{"compound": "Pd5InAs", "space_group": "P4/mmm", "system": "under biaxial strain of +3% in the (001) plane", "method": "GGA-PBEsol", "calculated electronic band gap [eV]": 0.00}
{"compound": "Co2GeSi", "space_group": "P21", "method": "RPBE+SOC", "calculated electronic band gap [eV]": 0.00}
{"compound": "ordered Sn0.5Si0.5O2", "space_group": "P21", "system": "-1.5% biaxial (010) strain at constant perpendicular cell length", "method": "GLLB-SC", "calculated electronic band gap [eV]": 5.10}
{"compound": "NaBO2", "space_group": "P21/c", "method": "GGA-PBEsol", "calculated electronic band gap [eV]": 4.25}
{"compound": "Pt2PdNiSi4", "space_group": "Pm", "system": "uniaxial strain ε = +1% along [001]", "method": "GGA-PBE", "calculated electronic band gap [eV]": 0.00}
{"compound": "AlAs", "system": "uniaxial strain ε = +1.5% along [001]", "method": "GW (G0W0 from PBE)", "calculated electronic band gap [eV]": 1.99, "observed": "unstrained AlAs (F-43m): band gap = 2.16 eV (298 K)"}
{"compound": "K2TaNbO6", "space_group": "R3m", "method": "GGA-PBEsol", "calculated electronic band gap [eV]": 2.14, "observed": "KTa0.5Nb0.5O3 (alloy): band gap = 3.6 eV"}
{"compound": "cubic BaTiO3", "method": "GW (G0W0 from PBE)", "calculated electronic band gap [eV]": 3.03, "observed": "band gap = 3.41 eV (thermal gap from high-temperature equilibrium conductivity (above 600 C), conductivity minimum vs PO2)"}